Computed values

crystal & system & method & remark & result \\
\hline
aqueous oxidation of the Si-C bond of SiF3-CH3 (a cluster model of a low-k organosilicate) by HO2⁻ & microsolvated by 3 additional H2O, c(etchant) = 1 mol/L, oxidation in multiple steps & PBE0-D3(BJ)/SMD//B3LYP-D4 & this method missed its lab check; no saddle was found, so a constrained structure stands in for it; in ωB97M-V/SMD it lies below a neighboring minimum, so is no barrier from that side; a structure keeps a stray imaginary mode & Gibbs energy of the first transition state relative to the separated reactants (Si-O forms, 25 °C) 23.6 kJ/mol \\
splitting of the Nb–N bond of NbO(OH)2-NHNbO(OH)2 (a molecular model of the oxidised surface of niobium nitride) on reaction with HF in water & 3 additional explicit waters, etchant concentration 1 mol/L, via initial coordination of the entering group to the metal & ωB97M-V/SMD//B3LYP-D4 & this method missed its lab check; in ωB97M-V/SMD it lies below a neighboring minimum, so is no barrier from that side; the vibrations don't confirm a saddle; includes the metal's uptake of water; the metal may hold too few waters; forms with a further bridge, which can be much lower, were left out & Gibbs energy of the first transition state relative to the separated reactants (Nb-F forms and H transfer, 25 °C) -43.1 kJ/mol \\
the aqueous cleavage of the As-O bond of As(OH)2-OAs(OH)2 (a cluster model of the native oxide of a III-V compound of As) by F⁻ & 3 further explicit waters, etchant at 1 mol/L, associative path & r²SCAN-D4/SMD//B3LYP-D4 & this method missed its lab check; the vibrations don't confirm a saddle & Gibbs energy of the first transition state relative to the separated reactants (As-F forms, 25 °C) 47.8 kJ/mol \\
Si–O bond cleavage in SiH3–OSiH3 (HSQ cluster model) by H2O in aqueous solution & 3 additional explicit water molecules, pure water, associative mechanism & ωB97M-V/C-PCM//B3LYP-D4 & this method missed its lab check; in ωB97M-V/SMD it lies below a neighboring minimum, so is no barrier from that side & Gibbs energy of the first transition state relative to the separated reactants (Si-O forms and 2 H transfers, 25 °C) 95.3 kJ/mol; Gibbs energy of the second transition state relative to the separated reactants (Si-O breaks and 2 H transfers, 25 °C) 94.4 kJ/mol \\
F⁻-induced Si–O bond scission in the SiO2 model cluster Si(OSiH3)3-OSiH3 in water & associative pathway, 3 additional explicit waters, etchant concentration 1 mol/L & LC-ωPBE-D3(BJ)/SMD//B3LYP-D4 & this method missed its lab check; in ωB97M-V/SMD it lies below a neighboring minimum, so is no barrier from that side & Gibbs energy of the first transition state relative to the separated reactants (Si-F forms, 25 °C) 54.9 kJ/mol \\
hydrolysis of the Si–O bond in Si(OH)3-OTi(OH)3 (titanium silicate cluster model) by water in aqueous solution & 3 additional explicit water molecules, pure water, associative mechanism & r²SCAN-D4/SMD//B3LYP-D4 & this method missed its lab check; in ωB97M-V/SMD it lies below a neighboring minimum, so is no barrier from that side; includes the metal's uptake of water; the metal may hold too few waters; forms with a further bridge, which can be much lower, were left out & Gibbs energy of the first transition state relative to the separated reactants (Si-O forms and H transfer, 25 °C) 46.9 kJ/mol; Gibbs energy of the second transition state relative to the separated reactants (Si-O breaks, 25 °C) 60.6 kJ/mol \\
Si-O scission by HOAc (aqueous, SiO2 modeled as the cluster Si(OSiH3)F2-OSiH3) & associative pathway, 3 additional explicit waters, etchant concentration 1 mol/L & LC-ωPBE-D3(BJ)/SMD//B3LYP-D4 & this method missed its lab check; in ωB97M-V/SMD it lies below a neighboring minimum, so is no barrier from that side & Gibbs energy of the first transition state relative to the separated reactants (Si-O forms, 25 °C) 42.5 kJ/mol \\
aqueous cleavage of the Ge-O bond of GeH(GeH3)2-OH (a cluster model of germanium) by HF with H3O⁺ & explicit solvation by 3 extra waters, 1 molar etchant in preassociated form, associative channel & PBE0-D3(BJ)/SMD//B3LYP-D4 & this method missed its lab check; a structure keeps a stray imaginary mode & Gibbs energy of the first transition state relative to the separated reactants (Ge-F forms and H transfer, 25 °C) 17.8 kJ/mol \\
aqueous cleavage of the Ge-Ge bond of Ge(GeH3)(OH)2-GeH3 (a cluster model of germanium) by water (helped by ethylenediamine) & associative pathway, 3 additional explicit waters, etchant concentration 1 mol/L & r²SCAN-D4/SMD//B3LYP-D4 & this method missed its lab check; in ωB97M-V/SMD it lies below a neighboring minimum, so is no barrier from that side & Gibbs energy of the first transition state relative to the separated reactants (Ge-O forms and H transfer, 25 °C) 39.9 kJ/mol \\
HF attack on a Si(GeH3)2(OH)-GeH3 cluster representing SiGe with Si–Ge bond rupture in aqueous medium & associative pathway, 3 additional explicit waters, etchant concentration 1 mol/L & PBE0-D3(BJ)/SMD//B3LYP-D4 & this method missed its lab check; in ωB97M-V/SMD it lies below a neighboring minimum, so is no barrier from that side & Gibbs energy of the first transition state relative to the separated reactants (Si-F forms and 2 H transfers, 25 °C) 58.0 kJ/mol; Gibbs energy of the third transition state relative to the separated reactants (2 H transfers, 25 °C) 58.2 kJ/mol \\
HF2⁻ attack on Si(OH)F2-H in water leading to Si–H cleavage & associative pathway, 3 additional explicit waters, etchant concentration 1 mol/L & r²SCAN-D4/SMD//B3LYP-D4 & this method missed its lab check; in ωB97M-V/SMD it lies below a neighboring minimum, so is no barrier from that side & Gibbs energy of the first transition state relative to the separated reactants (Si-F forms, 25 °C) 10.4 kJ/mol \\
aqueous-phase reaction of NH2O⁻ with GeH2(GeH3)-GeH3 (Ge cluster model) that breaks the Ge-Ge bond & with 3 extra water molecules treated explicitly, 1 mol L⁻¹ etchant, direct pathway involving no adduct & ωB97M-V/C-PCM//B3LYP-D4 & this method missed its lab check; no saddle was found, so a constrained structure stands in for it & Gibbs energy of the first transition state relative to the separated reactants (Ge-O forms and Ge-Ge breaks, 25 °C) 74.0 kJ/mol \\